- α-quartz silicon(IV) oxide, Be atom occupying a Si lattice site (BeSi), charge -1, spin 1/2, about C1 symmetry, nucleus: Si with 4 O at 1.61 to 1.62 Å, 4.25 Å from the atom with the most spin: PBEsol on HSE06 geometries net spin on the atom (in its Voronoi cell) 0.001 electrons
- W native oxide, modeled as a-WO3 with 4.1 OH/nm², reaction [C5H13O2Si]* + Ru(tmm)(CO)3 → [C5H13O2Si]Ru(tmm)(CO)2* + CO (Ru(tmm)(CO)3 = tricarbonyl(trimethylenemethane)ruthenium) at a full inhibitor layer of trimethoxy(propyl)silane (bound by Si(nPr)(OMe)3 + H* → SiC5H13O2* + CH4O; 2.0 per nm²), less one molecule per cell,, 1.46 nm² supercell: r2SCAN+rVV10 (remark: not checked against measurements; one patch of a glass that a learned potential made) reaction energy (from the separated reactants to the adsorbed products) 0.80 eV, reaction energy (from the separated reactants to the separated products) 1.03 eV
- reaction [In(C4H4O6)(H2O)4]⁺ ⇌ [In(C4H4O6)(OH)(H2O)2] + H2O + H⁺ in aqueous solution, ligand, in any protonation state: L-tartrate: ωB97M-V/SMD//B3LYP-D4 with no outer waters and a literature proton hydration energy (remark: this method missed its lab check; the method's mean absolute error on like measurements is 4.1 log units) pKa at 25 °C -0.9, standard Gibbs energy of reaction at 25 °C -5.1 kJ/mol
- perovskite (SrTiO3)_8 cell with N occupying 2 of the O positions and 1 more left vacant, lowest-energy configuration found, zero stress, space group P1, pseudocubic axes with a ≤ b ≤ c: PBEsol (remark: not checked against measurements; functionals disagree on whether it's polar; omits the quantum motion that keeps real SrTiO3 non-polar; includes local shifts around the defects) mean polar displacement of Ti along a 0.004 Å, mean polar displacement of Ti along b 0.002 Å, mean polar displacement of Ti along c 0.062 Å
- pristine W(110), Cl atom (bonded to Mo) of intact adsorbed MoCl5, adsorbed at an areal density of 0.88/nm²: r2SCAN on r2SCAN+rVV10 geometries (remark: may be in another magnetic state; at best metastable, as a reacted form is lower) Bader charge of Cl (ground state) -0.58 e
- clean NiSi(010) (Pnma setting, b the shortest axis), surface Ni atom (bonded to 4 Si, and to As of the adsorbate; 0.1 Å above the adsorbate-free surface's top heavy atom) beside reacted AsH3 (split into AsH (on Ni and Si) and 2 × H (on Si)), adsorbed at an areal density of 0.89/nm²: r2SCAN ΔSCF on r2SCAN+rVV10 geometries (remark: its lab check passed, but had no case like this; the thin slab distorts; the surface is metastable, as it has a lower form; its calibration, in a metal, may not carry over; other products may be lower) core-level Ni 2p3/2 binding energy (from the Fermi level, calibrated to one measured line) 853.09 eV
- AlI3_ad on the NiAl(110) facet terminated by both Al and Ni in the presence of 12.8 preadsorbed aluminum atoms per nm², surface cell area 0.94 nm²: optB88-vdW//rev-vdW-DF2 (remark: the same calculation in rev-vdW-DF2 missed its lab check on clean surfaces) adsorption energy (negative if bound) -1.97 eV
- sapphire (aluminum(III) oxide), Mg–vacancy defect pair (MgAl–VO), charge 0, spin 1/2, about C1 symmetry, nucleus: O with 4 Al at 1.87 to 1.99 Å, 1.94 Å from the atom with the most spin: HSE06 principal ¹⁷O hyperfine value (smallest in size) -14.1 MHz, principal ¹⁷O hyperfine value (middle in size) -14.1 MHz, principal ¹⁷O hyperfine value (largest in size) -27.5 MHz, core-polarization part of the isotropic ¹⁷O hyperfine coupling 3.25 MHz
- Ruddlesden-Popper phase Sr3Ti2O7 with 2 Zr substituted for Ti in a cell of 2 formula units, energetically most favorable arrangement found, stress-free cell (P21/m): r2SCAN+rVV10 (remark: not checked against measurements; its symmetry isn't settled) mean bond length of Sr 2.697 Å, shortest bond of Sr 2.409 Å, effective coordination number of Sr 8.7, largest displacement of Sr from its ideal site 0.08 Å, mean bond length of Zr 2.077 Å, shortest bond of Zr 2.070 Å
- carborundum (SiC) (space group F-43m, no. 216), intrinsic SF on (111), ε⊥ = −3% (tension positive), energies as enthalpies at the resulting constant normal stress: LDA on r2SCAN geometries (remark: not checked against measurements) fault energy 27.1 mJ/m²
- HCOOH adsorbed on bare AlN(10-10), coverage 1.08 per nm², intact: HSE06-D3//r2SCAN+rVV10 (remark: not checked against measurements; at best metastable, as a reacted form is lower in r2SCAN+rVV10) adsorption energy (negative if bound) -2.57 eV
- elementary step cyclo[CH(SiI2)CHCHCHCH]* → C5H5* + SiI2* on TiSi(210) (Si termination, cell axes b < c < a): harmonic transition-state theory on RPBE//rev-vdW-DF2 (remark: a bond is so stretched that an adsorbate may be little more than its pieces; close to its periodic image, so may depend on the cell's size; the saddle is mainly another motion than the bond's breaking; further bonds break past the saddle) log10 of the backward rate constant in s⁻¹ (300 °C, per site at unit coverages) 6.2
- an adlayer of atomic F on N/Ti-terminated TiN(100), 1.07 nm² cell: RPBE//rev-vdW-DF2 (remark: not checked against measurements; the surface itself rearranges) mean formation energy per adsorbate (14.9 per nm², against F2(g)) -3.21 eV
- the gas-phase dissociative ionization e⁻ + Fe(CO)2(NO)2 → Fe(CO)2(NO)⁺ + NO + 2 e⁻: r2SCAN-D4//ωB97X-D3(BJ) (remark: not checked against measurements) thermochemical threshold energy at 0 K 10.25 eV
- amorphous gallium-zinc oxide (1:5 Ga:Zn), Zn atom (bonded to 4 O; 2.42 Å from the defect) at interstitial H (charge +1; as a hydroxyl; nearest metals Zn at 2.3 Å, Zn at 2.4 Å, Zn at 2.5 Å, Zn at 2.7 Å and Zn at 2.7 Å): HSE06 on r2SCAN geometries (remark: such values missed their lab check; a learned potential made the glass; includes a lasting rearrangement of the glass; the sign means little, as η is near 1) quadrupole coupling C_Q of ⁶⁷Zn 39.0 MHz
- the 180° domain wall on (21-30) in wurtzite InN, an IDB* with a kink every 2½ cells, whose step moves those kinks, at +4% biaxial strain across the polar axis: LDA on r2SCAN+rVV10 geometries (remark: not checked against measurements; one structure has almost no gap) wall energy 195.5 mJ/m², barrier for the whole wall to move one step 84.4 mJ/m²
- bare Cu(111) surface, reaction [C2H3O2]* + AlMe2(OiPr) → Me* + [C2H3O2]AlMe(OiPr)* (AlMe2(OiPr) = isopropoxodimethylaluminium) at a full inhibitor layer of acetic acid (bound by AcOH → C2H3O2* + ½ H2; 6.7 per nm²), less one molecule per cell,, at a gas pressure of 10 Pa, in a 1.48 nm² simulation cell: transition-state theory on r2SCAN+rVV10 (remark: not checked against measurements; the product can fall back, so it assumes a further step that takes 1 s; with estimated vibrations) log10 of the net rate per site in s⁻¹, ignoring competing reactions (150 °C) 4.3, log10 of the net rate per site in s⁻¹, ignoring competing reactions (250 °C) 4.3, log10 of the net rate per site in s⁻¹, ignoring competing reactions (350 °C) 3.2
- outward diffusion of H at the Si-terminated CoSi2(111) surface, 2.0 H atoms/nm², from its most stable site 2.58 to 5.16 Å deep to that up to 2.58 Å deep: r2SCAN+rVV10 on rescaled rev-vdW-DF2 geometries (remark: not checked against measurements; the thin clean slab is slightly more stable with its upper planes slid) overall barrier (without zero-point energy) 0.21 eV
- second transition state in the aqueous cleavage of the Si-H bond of Si(GeH3)3-H (a cluster model of SiGe) by F⁻, 3 further explicit waters, etchant at 1 mol/L, associative path; at this point: Si-H breaks and H transfer: ωB97M-V/SMD//B3LYP-D4 Si-H Wiberg bond order (bond to the leaving group) 0.15, intrinsic atomic orbital charge on the central Si 0.60 e, intrinsic atomic orbital charge on the leaving H -0.24 e
- Cu(dmap)2 adsorbed on Al-terminated θ-CuAl2(001) precovered with 21.9 Cu per nm², 1.83 nm² cell, dmap: 1-dimethylamino-2-propoxide: optB88-vdW//rev-vdW-DF2 (remark: the same calculation in rev-vdW-DF2 missed its lab check on clean surfaces; the surface itself rearranges; a bond is so stretched that an adsorbate may be little more than its pieces; the layer has a lower arrangement that the search missed; the layer is metastable; it binds differently on the clean surface) change in adsorption energy from the clean surface (positive if weaker) 0.46 eV
- H atom transfer from adsorbed CH3C(CH)CH2 to the Al-terminated RuAl(100) surface, leaving CH3C(C)CH2*: optB88-vdW//rev-vdW-DF2 (remark: not checked against measurements) reaction energy (each species adsorbed separately) 0.49 eV
- antipolar orthorhombic (Pbca) ZrO2 with Sr on 6.25% of the cation sites and compensating vacancies on 3.12% of the O sites, with the dopants filling adjacent cation planes in turn, normal to the polar phase's b axis, Zr30Sr2O62 periodic cell, no epitaxial constraint, relaxed lattice: PBEsol (remark: not checked against measurements) energy relative to the polar Pca21 phase -11.5 meV per formula unit
- the gas-phase reaction Si(NC4H8)(OMe)3 → Si(OMe)3 + NC4H8, NC4H8: pyrrolidino: r2SCAN-D4//PBE0-D3(BJ) (remark: not checked against measurements) bond dissociation enthalpy at 298 K 383.7 kJ/mol
- Co_5 on θ-TaN(0001) terminated by 1 ML NH at the next N sites, most stable 3D or vertical isomer: PBEsol (remark: an idealized termination) shortest Co-Co distance within the cluster 2.04 Å, shortest distance to a surface N atom 1.89 Å, net Bader charge on the cluster 0.82 e, net Hirshfeld spin moment on the cluster 5.3 μB, adhesion energy against the free cluster frozen in this shape (positive if bound) 6.25 eV